DFT results

r2SCAN+rVV10 predicts that a Cl atom (bonded to Al; accepting an H bond from O; one of 2 alike) of intact adsorbed AlMeCl2 on amorphous SiO2 bearing 4.1 OH groups per square nanometer (surface coverage 0.69 nm⁻²) (remark: one small patch, and a learned potential made the glass; the surface is metastable, as it has a lower form) has a Cl-Al bond distance of 2.15 Å, a H···A contact length of the accepted hydrogen bond (D = O) of 2.33 Å and a vertical position with respect to the top non-H surface atom prior to adsorption of 2.5 Å.
r2SCAN+rVV10 predicts that a Cl atom (bonded to Al and 2 Ru of the surface) of reacted AlMeCl2 (split into CH3AlCl (on Ru) and Cl (on Al and Ru)) on bare RuAl(110) surface (surface coverage 1.00 nm⁻²) (remark: other products may be lower) has a bond length between adsorbate Cl and surface Al of 2.43 Å, a distance from Cl to the nearest surface Ru atom of 2.48 Å, a longest Cl–Ru(surf) bond length of 2.50 Å and a vertical position with respect to the top non-H surface atom prior to adsorption of 1.9 Å.
r2SCAN+rVV10 predicts that a Cl atom (bonded to Al of the surface) of the adsorbed product of the step MoOCl4 → MoOCl3* + Cl* on adsorbate-free Al (111) facet (surface coverage 0.91 nm⁻²) (remark: the product may have lower forms) has a bond length between adsorbate Cl and surface Al of 2.19 Å and a vertical position with respect to the top non-H surface atom prior to adsorption of 2.4 Å.
r2SCAN+rVV10 gives a Cl atom (in AlCl2; bonded to Al; accepting an H bond from O; one of 2 alike) of the adsorbed product of the step O-H* + AlCl3 → O-AlCl2* + HCl on hydroxylated α-Al2O3(0001), with 15.3 bridging OH per nm² (coverage 0.73 per nm²) (remark: the product may have lower forms) a Cl-Al bond distance of 2.29 Å, a H···A contact length of the accepted hydrogen bond (D = O) of 2.15 Å and a vertical position with respect to the top non-H surface atom prior to adsorption of 2.6 Å.
r2SCAN+rVV10 predicts that a Cl atom (bonded to Al, and to Ru of the surface) of intact adsorbed AlCl3 on Ru(0001), with a quarter layer of O in hcp hollows (2×2) (coverage 0.99 per nm²) has a Cl-Al bond distance of 2.25 Å, a bond length between adsorbate Cl and surface Ru of 2.49 Å and a vertical position with respect to the top non-H surface atom prior to adsorption of 1.3 Å.
r2SCAN+rVV10 predicts that a Cl atom (bonded to Al, and to Hf of the surface; one of 2 alike) of intact adsorbed AlCl3 on hydroxylated (-111) surface of monoclinic HfO2 with 2.3 terminal and 2.3 bridging OH groups per nm² (surface coverage 0.76 nm⁻²) has a Cl-Al bond distance of 2.24 Å, a bond length between adsorbate Cl and surface Hf of 2.65 Å and a vertical position with respect to the top non-H surface atom prior to adsorption of 0.8 Å.
r2SCAN+rVV10 gives a Cl atom (bonded to Al, and to Al of the surface; one of 2 alike) of intact adsorbed AlMeCl2 on bare NiAl(110) surface (surface coverage 1.08 nm⁻²) a Cl-Al bond distance of 2.29 Å, a bond length between adsorbate Cl and surface Al of 2.42 Å and a vertical position with respect to the top non-H surface atom prior to adsorption of 2.6 Å.
r2SCAN+rVV10 predicts that a Cl atom (bonded to Al; one of 3 alike) of intact adsorbed AlCl3 on fluorinated MgO(111), with 13.1 bridging F per nm² (surface coverage 1.09 nm⁻²) has a Cl-Al bond distance of 2.09 Å and a vertical position with respect to the top non-H surface atom prior to adsorption of 2.7 Å.
r2SCAN+rVV10 predicts that a Cl atom (bonded to Al) of intact adsorbed AlCl3 on bare amorphous InGaZnO4 (coverage 0.86 per nm²) (remark: one small patch, and a learned potential made the glass) has a Cl-Al bond distance of 2.16 Å and a vertical position with respect to the top non-H surface atom prior to adsorption of 0.9 Å.
r2SCAN+rVV10 gives a Cl atom (bonded to Al) of intact adsorbed AlCl3 on clean Si(100)-p(2×2) surface with asymmetric dimers (surface coverage 0.85 nm⁻²) a Cl-Al bond distance of 2.09 Å and a vertical position with respect to the top non-H surface atom prior to adsorption of 3.8 Å.